At the ωB97M-V//ωB97X-D3(BJ) level, electron-impact ion-pair formation from gas-phase SnFI3 giving SnFI2⁺ and I⁻ (remark: not checked against measurements) shows a minimum energy thermochemically required for the reaction at 0 K of 7.54 eV. At the ωB97M-V//ωB97X-D3(BJ) level, the gas-phase ion-pair formation e⁻ + W(CO)(NO) → W(NO)⁻ + CO⁺ + e⁻ (remark: not checked against measurements; a ground state's spin is unsure; spin-contaminated) shows a minimum energy thermochemically required for the reaction at 0 K of 13.86 eV. At the PBE0-D3(BJ)//ωB97X-D3(BJ) level, the gas-phase dissociative electron attachment e⁻ + ScCl2(OEt) → ScCl2 + OEt⁻ (remark: not checked against measurements) shows a minimum energy thermochemically required for the reaction at 0 K of 3.50 eV. At the PBE0-D3(BJ)//ωB97X-D3(BJ) level, the gas-phase dissociative ionization e⁻ + TiCl3(StBu) → TiCl2(StBu)⁺ + Cl + 2 e⁻ (remark: not checked against measurements) shows a minimum energy thermochemically required for the reaction at 0 K of 11.35 eV. According to r²SCAN-D4//ωB97X-D3(BJ), the gas-phase dissociative ionization e⁻ + CH2NMe2 → NMe2⁺ + CH2 + 2 e⁻ (parent molecule: dimethylaminomethyl radical) (remark: not checked against measurements; a ground state's spin is unsure; the ion is taken intact, though it has a lower isomer) has a minimum energy thermochemically required for the reaction at 0 K of 12.43 eV. According to PBE0-D3(BJ)//ωB97X-D3(BJ), the gas-phase dissociative ionization e⁻ + Ru(allyl)(cod) → Ru(allyl)⁺ + cod + 2 e⁻ (cod: 1,5-cyclooctadiene) (remark: not checked against measurements) has a minimum energy thermochemically required for the reaction at 0 K of 9.62 eV. According to ωB97M-V//ωB97X-D3(BJ), the gas-phase dissociative electron attachment e⁻ + NbCl4(NHMe) → NbCl3(NHMe) + Cl⁻ (remark: not checked against measurements) has a minimum energy thermochemically required for the reaction at 0 K of -0.67 eV. At the r²SCAN-D4//ωB97X-D3(BJ) level, the gas-phase ion-pair formation e⁻ + YCl3(NCMe) → YCl2(NCMe)⁺ + Cl⁻ + e⁻ (NCMe: acetonitrile) (remark: not checked against measurements) shows a minimum energy thermochemically required for the reaction at 0 K of 7.25 eV. At the r²SCAN-D4//ωB97X-D3(BJ) level, dissociative ionization of gas-phase InH2I by electron impact to give InHI⁺ + H + 2e⁻ (remark: not checked against measurements) shows a minimum energy thermochemically required for the reaction at 0 K of 9.91 eV. At the ωB97M-V//ωB97X-D3(BJ) level, the process e⁻ + FeF2(CO)4 → FeF2(CO)3⁻ + CO (DEA, gas phase) (remark: not checked against measurements; a ground state's spin is unsure) shows a minimum energy thermochemically required for the reaction at 0 K of -1.71 eV. According to B2GP-PLYP-D3(BJ)//ωB97X-D3(BJ), the gas-phase electron-impact dissociative ionization La(OH) + e⁻ → La⁺ + OH + 2e⁻ (remark: not checked against measurements; an atom's spin-orbit lowering may be too small) has a minimum energy thermochemically required for the reaction at 0 K of 10.99 eV. According to PBE0-D3(BJ)//ωB97X-D3(BJ), the gas-phase dissociative ionization e⁻ + SbO2Br → SbO2⁺ + Br + 2 e⁻ (remark: not checked against measurements; a ground state's spin is unsure) has a minimum energy thermochemically required for the reaction at 0 K of 12.00 eV.